Calculated properties

At the DFT (PBEsol) level, CdAl2SiN4 (space group I-42m) (at 10 GPa) shows a lowest Γ-point phonon frequency excluding acoustic modes (imaginary reported as negative) of 184.6 cm-1.

At the DFT (PBEsol) level, InAl4As2Sb3 (space group Cm, #8) (uniaxially strained by -1% along [010]) shows a lowest Γ-point phonon frequency excluding acoustic modes (imaginary reported as negative) of 39.01 cm-1.

According to DFT (PBEsol), Ba3PtAu2Sb3 (space group R32, #155) has a DOS within ~0.2 eV of E_F of 0.235 states/eV per atom, an arithmetic mean of the Voigt and Reuss shear moduli of 25.46 GPa, a Hill-averaged Young's modulus of 66.32 GPa, an elastic stiffness coefficient c11 of 116.1 GPa, an elastic stiffness coefficient c12 of 67.41 GPa and an elastic stiffness coefficient c13 of 25.04 GPa.

At the PBEsol+DMFT level, Mn2SnSe4 (space group Cmmm, #65) (with the lattice vectors of Mn2SnS4) shows a largest long-lived d-shell local moment in the paramagnetic state of 4.684 Bohr magnetons and a maximum instantaneous local moment of a d shell of 4.719 Bohr magnetons.

At the DFT (PBEsol) level, CdSn4O5 (space group I-4m2) shows a theoretical density of 6.029 g/cm^3, an average distance from each atom to its closest neighbor of 2.202 Å, an a of 3.606 Å, a lattice constant c of 28.26 Å and an average distance from the Sn site to its 4 nearest neighbors of 2.313 Å.

At the DFT (PBEsol) level, RuPdP (space group F-43m) shows an elastic stiffness coefficient c44 of 59.88 GPa, a Drude plasma energy ħω_p averaged over directions of 6.268 eV, a product of resistivity and electron mean free path, averaged over directions of 9.571 10⁻¹⁶ Ω m², a Poisson's ratio (Hill) of 0.326, a longitudinal sound velocity v_l (polycrystalline) of 6.202 km s⁻¹ and an aggregate shear-wave velocity V_S of 3.153 km s⁻¹.

At the r2SCAN+rVV10 level, TiSnS3Se (space group Cm) shows an E_form of -0.97 eV atom⁻¹.

According to DFT (PBEsol), HgZnSn2As4 (space group I-4, #82) (with the lattice vectors of HgZnSn2Sb4) (remark: without LO-TO splitting) has a highest Γ-point phonon frequency of 168 cm-1.

At the GAM level, CdHg3Se4 (space group R3m) (at 0.5 GPa) shows a theoretical band gap E_g of 0.00 eV.

At the AM05 level, MgFe2O3 (space group C2/m, #12) (under 3 GPa pressure) (remark: not the ground state) shows a net magnetic moment μ of 0.00 μB per atom.

According to PET-OMat-S (machine-learned potential), Sc2NbSiO7 (space group Cm) (on the lattice of Sc2NbVO7) (remark: without LO-TO splitting) has a highest Γ-point phonon frequency of 927 cm-1.

According to r2SCAN+D4, MgCd3Zn3Se7 (space group R3m, #160) has a harmonic average of the effective mass of holes over crystal directions of 0.345 m_0.